Computed values

We ran r2SCAN on Ba₂Pt₄CuSb₃ (P4̄m2, tetragonal) and found that its L* value is 76, its redness (a*) is -5, its yellowness (b*) is 7 and its colour coordinate C* (CIELAB) is 8.
We ran r2SCAN on Ca₃Co₂Cu₂P₄ (P3̄m1, trigonal) and found that its worst-axis resistivity scaling figure of merit ρ_0 × λ is 289 ×10⁻¹⁶ Ω m².